DFT results

| Crystal | Space group | System | Functional | Remark | Result |
|---|---|---|---|---|---|
| one Co atom on a free-standing h-BN monolayer with a four-atom vacancy (one N atom plus its three nearest neighbors removed) | - | adsorption site, 68-atom periodic sheet | r²SCAN+rVV10 | - | HOMO energy referenced to vacuum at the atom-bearing face -6.00 eV; LUMO energy referenced to vacuum at the atom-bearing face -4.93 eV |
| H_i in a-In-Ga-Zn-O (In:Ga:Zn = 5:1:3) | - | 168-atom cell, configuration 5 | HSE06 (relaxed in HSE06) + transition-state theory with r²SCAN prefactors | a learned potential made the glass; the activation energy is too high, to judge by measurements | Arrhenius Ea of defect diffusivity D, charge +1, 100–400 °C 1.63 eV; log10 of the diffusion pre-exponential factor D0 in cm²/s, charge state +1, 100 to 400 °C 0.0 |
| α-Al2O3 | R-3c | Bi on Al's site, in its lowest form at each charge | hybrid DFT (HSE06) | not checked against measurements | lowest of the three principal elastic dipole components, charge +2, Fermi level pinned to the VBM (positive = lattice dilation) 17.1 eV; middle eigenvalue of the elastic dipole tensor, charge state +2, EF at the valence band maximum (positive for lattice expansion) 17.1 eV; largest eigenvalue of the defect force-dipole tensor at charge +2, with the Fermi level at the valence band edge (positive when the defect expands the lattice) 30.1 eV |
| aqueous-phase rupture of the Hf–O linkage in Hf(OH)3-OHf(OH)3, a cluster mimicking HfO2, by HF2⁻ in the presence of NH4⁺ | - | extra explicit H2O: 3, etchant: 1 M and pre-associated, path: alternative to the lowest found, first step: metal binds the incoming group | ωB97M-V/SMD//B3LYP-D4 | this method missed its lab check; the metal has fewer neighbors than in many solids, so may react far more easily than its film; the metal may hold too few waters; ωB97M-V's barriers on metals are below measured ones; forms with a further bridge, which can be much lower, were left out | maximum Gibbs energy rise from the reactants or any minimum to a later transition state at 25 °C 93.9 kJ/mol |
| Si0.5Ge0.5(100)-(2×1) with its dimer atoms each bearing one H | - | etch step (*Si)SiF3 + HF(g) + H2O(g) → *SiH + H2O(g) + SiF4(g) (HF breaking the last Si-Si back bond, with H2O as the proton's relay; once the site has reacted with 2 HF), Si site, starting bond distances to F/F/F/Si = 1.58/1.59/1.59/2.33 Å, 1.22 nm² cell | ωB97M-V//r²SCAN+rVV10 with a CCSD(T) cluster correction | r2SCAN+rVV10 missed its lab check on barriers; one random arrangement of the alloy | activation barrier relative to the adsorbed state 1.52 eV; energy of the TS referenced to the separated reactants 0.82 eV; activation energy of the reverse reaction, measured from the adsorbed products 2.90 eV |
| layered hexagonal (held flat) Ga0.75Sc0.25N with Al on 50% of the cation sites | - | stress-free, one quasi-random Al24Sc12Ga12N48 cell | HSE06 on r²SCAN+rVV10 geometries | not checked against measurements | energy relative to the wurtzite phase 173.8 meV per formula unit |
| bare zinc-blende ZnS(110) | - | surface Zn atom (bonded to 3 S; 0.5 Å below the surface's top heavy atom; one of 6 alike) | PBEsol ΔSCF on r²SCAN+rVV10 geometries | its lab check passed, but had no case like this; its calibration, in a metal, may not carry over | binding energy Eb of the zinc 2p3/2 level with respect to the vacuum level on a scale anchored to one measured peak 1027.54 eV |
| reduced-density amorphous SiO2 | - | one Cl2 molecule, most stable site in a single supercell, center 3.65 Å from the nearest unperturbed host atom, shortest guest–host distance d(Cl–O) = 2.79 Å | PBE0-D3(BJ) on r²SCAN+rVV10 geometries | not checked against measurements; the glass is a bond-switching model | incorporation energy relative to the isolated gas species (negative if bound) -0.55 eV |
| wurtzite AlN | P6_3mc, #186 | complex of a substitutional carbon impurity at the nitrogen site and hydrogen at an interstitial site, charge +1, spin 1/2, about Cs symmetry, nucleus: N with 4 Al at 1.85 to 1.92 Å, 3.09 Å from the atom with the most spin, mean of 2 alike | DD-PBE0 on HSE06 geometries | - | ¹⁴N isotropic hyperfine coupling constant 3.34 MHz; ¹⁴N dipolar HFCC A_dip (A∥ = A_iso + 2A_dip) 2.52 MHz; ¹⁴N quadrupole coupling constant e²qQ/h 0.26 MHz; ∫(ρ↑ − ρ↓) dV over the atom's Voronoi cell 0.044 electrons |
| In-Ga-O in the amorphous phase (In:Ga at. ratio 2:1) | - | In atom (bonded to 6 O; 3.86 Å from the defect) at interstitial H (charge -1; as H on metal; nearest metals In at 1.9 Å, In at 1.9 Å, In at 2.8 Å, In at 3.0 Å and In at 3.3 Å) | HSE06 on r²SCAN geometries | such values missed their lab check, which had only other elements; a learned potential made the glass; usually not the lowest form at this charge; includes a lasting rearrangement of the glass | indium-115 quadrupolar coupling C_Q -190 MHz |
| aqueous cleavage of the Si-O bond of Si(CH2SiH3)(OH)2-OSiH3 (a cluster model of a low-k film or a silane's monolayer) by HF2⁻ | - | explicit solvation by 3 further H2O, 1 mol dm⁻³ etchant, by an associative mechanism | ωB97M-V/C-PCM//B3LYP-D4 | this method missed its lab check; a lower path may exist | maximum Gibbs energy rise from the reactants or any minimum to a later transition state at 25 °C 87.2 kJ/mol; common logarithm of the transition-state theory (TST) rate per bond per second in 1 molar etchant at 25 °C -2.5 |
| gas-phase dissociative ionization e⁻ + Mn(MeCp)(CO) → Mn(MeCp)⁺ + CO + 2 e⁻ | - | - | ωB97M-V//ωB97X-D3(BJ) | not checked against measurements | Eth (thermochemical, 0 K) 7.18 eV |
| gas-phase reaction Mg(OiPr)2 + NH3 → Mg(NH2)(OiPr) + iPrOH | - | - | r²SCAN-D4//PBE0-D3(BJ) | not checked against measurements | ΔH_298K for the reaction 61.8 kJ/mol |
| amorphous Ga-Zn oxide (Ga:Zn = 1:5) | - | O atom (bonded to 3 Zn; 1.78 Å from the defect) at interstitial H (charge -1; as a hydroxyl; nearest metals Zn at 2.4 Å, Zn at 2.4 Å, Zn at 2.6 Å, Zn at 2.6 Å and Zn at 2.7 Å) | HSE06 on r²SCAN geometries | such values missed their lab check; a learned potential made the glass; metals trap two of the electrons, and in HSE06 such forms are almost never as stable as charge +1; includes a lasting rearrangement of the glass | ¹⁷O quadrupolar coupling constant C_Q 4.49 MHz |
| 4H-SiC | P63mc | Ti on Si's site next to interstitial C, 4H polytype, charge -2, Cs symmetry, atom: the defect's C, with 1 C, 2 Si and 1 Ti as neighbours | DFT (r2SCAN) | - | on-site force constant along the stiffest axis (all other atoms fixed) 54.8 eV/Å²; on-site force constant along the intermediate principal axis (all other atoms fixed) 18.2 eV/Å²; on-site force constant along the softest direction (all other atoms fixed) 16.4 eV/Å² |
| zinc-blende AlP | F-43m | C on P's site, with the pure elements as reservoirs | r²SCAN with HSE06 band edges | not checked against measurements | formation energy with the Fermi level at midgap 2.29 eV; favoured charge state with the Fermi energy at the middle of the band gap -1 e |
| interstitial H near the interface of Al2O3 on As-terminated In0.5Ga0.5As(001) | - | 9.2 Å into the In0.5Ga0.5As from interface 1, the upper As-terminated (001) face of In0.5Ga0.5As against Al2O3, bonded to 1 As + 1 In at charge +1, bonded to 1 Ga at charge -1 | hybrid DFT (HSE06) | one site in one model | M_tot (spin) for charge state +1 0.00 μ_B; distance from the H atom to its nearest bonded neighbor, As, in the +1 charge state 1.528 Å; net atomic charge on the H atom from IAO population analysis, charge state +1 -0.04 e |
| one Y atom on free-standing pristine monolayer InSe | - | at the transition state for passing through | r²SCAN+rVV10 | - | out-of-plane distance from the center plane of the sheet 0.00 Å; Bader effective charge of Y, positive for electron loss 1.80 e; Y magnetic moment (Hirshfeld) 0.05 μ_B; net magnetic moment (spin) 1 μ_B; distance of closest approach between Y and Se atoms 2.91 Å; distance of closest approach between Y and In atoms 3.07 Å |
| gas-phase dissociative ionization e⁻ + BCl3(py) → BCl2(py) + Cl⁺ + 2 e⁻ | - | py: pyridine | r²SCAN-D4//ωB97X-D3(BJ) | not checked against measurements | Eth (thermochemical, 0 K) 16.55 eV |
| melt-quenched amorphous InGaZnO4 (quench rate 270 K/ps) | - | Zn atom (neighbours O at 1.89, 2.01, 2.01 and 2.14 Å; nearest metal Zn at 2.72 Å; 2.88 Å from the defect) at interstitial H (charge +1; as a hydroxyl; nearest metals In at 2.6 Å, In at 2.7 Å, In at 2.8 Å, Ga at 2.8 Å and Zn at 2.9 Å) | HSE06 on r²SCAN geometries | such values missed their lab check; a learned potential made the glass; includes a lasting rearrangement of the glass | C_Q(⁶⁷Zn) -25.2 MHz; quadrupolar asymmetry parameter ηQ 0.76 |
| amorphous multicomponent oxide with In, Ga and Zn cations in a mole ratio of 3:1:2 | - | O atom (bonded to 2 In and 1 Ga at 1.86 to 2.22 Å), sample 2, generated by quenching, no defect introduced | r²SCAN with semicore states | such values missed their lab check; a learned potential made the glass | ¹⁷O quadrupolar coupling constant C_Q 4.50 MHz |
| the reaction RuH2(PF3)* → RuH2* + PF3* on Ru/Si-terminated CsCl-type RuSi(110) | - | - | harmonic transition-state theory on optB88-vdW//rev-vdW-DF2 | the same calculation in rev-vdW-DF2 missed its lab check on barriers; no saddle was found on the path | log10 k_fwd (s⁻¹) at 200 °C 6.8; log10 k_fwd (s⁻¹) at 300 °C 8.0; log10 k_fwd (s⁻¹) at 400 °C 8.9; log10 of the reverse reaction rate per site in s⁻¹ at unit coverages and 300 °C 9.4 |
| gas-phase reaction SnMeCl3 → SnCl3 + Me | - | - | a collision-limit estimate on ωB97M(2)//PBE0-D3(BJ) | not checked against measurements | log10 of the upper-bound first-order rate constant (s⁻¹) in the high-pressure limit at 200 °C -14.1; log10 of the upper-bound first-order rate constant (s⁻¹) in the high-pressure limit at 300 °C -8.5; log10 of the upper-bound first-order rate constant (s⁻¹) in the high-pressure limit at 400 °C -4.5 |
| Rh(211) with adsorbed CHCHCCH | - | - | r²SCAN+rVV10//rev-vdW-DF2 | the same calculation in rev-vdW-DF2 missed its lab check; the slab's lower magnetic state isn't used | formation energy (reference species: CH4(g), H2(g)) 3.77 eV |
| gas-phase reaction Ga(NH2)(NMe2)2 → Ga(NMe2)2 + NH2 | - | - | a collision-limit estimate on ωB97M-V//PBE0-D3(BJ) | not checked against measurements | log10 of the upper-bound first-order rate constant (s⁻¹) in the high-pressure limit at 200 °C -22.4; log10 of the upper-bound first-order rate constant (s⁻¹) in the high-pressure limit at 300 °C -15.3; log10 of the upper-bound first-order rate constant (s⁻¹) in the high-pressure limit at 400 °C -10.3 |
| gas-phase reaction GaMe3(NH2Me) → GaMe3 + MeNH2 | - | - | a collision-limit estimate on ωB97M(2)//PBE0-D3(BJ) | not checked against measurements | log10 of the upper-bound first-order rate constant (s⁻¹) in the high-pressure limit at 200 °C 9.3; log10 of the upper-bound first-order rate constant (s⁻¹) in the high-pressure limit at 300 °C 10.7; log10 of the upper-bound first-order rate constant (s⁻¹) in the high-pressure limit at 400 °C 11.7 |
| free-standing (010) slab of polar orthorhombic (Pca21) Hf0.5Zr0.5O2 with 4 cation layers | - | P ∥ c, alternating Hf/Zr planes, unpassivated | one-shot HSE06 on r²SCAN+rVV10 orbitals and geometries | not checked against measurements | surface formation energy (mean of both faces) 1.81 J m-2; energy with respect to the bulk monoclinic (P21/c) phase 818.1 meV per cation; energy of the parent bulk crystal relative to the bulk monoclinic (P21/c) phase 66.1 meV per cation |
| reaction MoOCl4(g) + 2 SiH(CH3)3(g) → Mo(s) + 2 SiCl2(g) + CO(g) + 5/2 H2(g) + 5 CH3(g) | - | - | optB88-vdW//rev-vdW-DF2 | this method missed its lab check, putting depositions too far uphill | ΔEel for the reaction 13.99 eV; free energy change of the reaction at 200 °C, 1 bar of each gas 7.74 eV; free energy change of the reaction at 300 °C, 1 bar of each gas 6.64 eV; free energy change of the reaction at 400 °C, 1 bar of each gas 5.55 eV |
| amorphous multicomponent oxide with In, Ga and Zn cations in a mole ratio of 1:1:4 | - | O atom (bonded to 2 In and 2 Zn; to 2 In and 1 Zn without the defect; 2.69 Å from the defect) at interstitial H (charge -1; as H on metal; nearest metals Zn at 1.7 Å, In at 1.9 Å, Zn at 2.5 Å, In at 2.9 Å and Zn at 3.2 Å) | DFT (r2SCAN) | such values missed their lab check; a learned potential made the glass; usually not the lowest form at this charge | ¹⁷O quadrupolar coupling constant C_Q -2.01 MHz; quadrupolar asymmetry parameter ηQ 0.67 |
| antipolar orthorhombic (Pbca) Hf0.5Zr0.5O2 with Ge on 6.25% of the cation sites | - | clamped to the polar phase's (111) plane at 0% biaxial strain, in its own lowest orientation, one quasi-random Hf15Zr15Ge2O64 cell | HSE06 on r²SCAN+rVV10 geometries | not checked against measurements | HOMO energy relative to the polar Pca2_1 film, anion-aligned 0.13 eV; conduction-band offset relative to the polar Pca21 film (anion-aligned) -0.37 eV |
| freestanding (011)-oriented monoclinic HfO2 (P21/c) thin film with a thickness of 8 cation layers | - | with 1 adsorbed H2O per face in a 37 Å² surface unit cell | r²SCAN on r²SCAN+rVV10 geometries | not checked against measurements | relative energy (references: bulk monoclinic P21/c and free H2O, 0 K) 214.9 meV per cation |
| Mo(NH2)Cl*-to-Mo(HCl)(NH)* conversion on Mo/N-terminated beta-Mo2N(001) | - | - | optB88-vdW//rev-vdW-DF2 | this method puts whole depositions too far uphill; the program warned about an electronic state | reaction energy for separately adsorbed reactants and products 2.67 eV |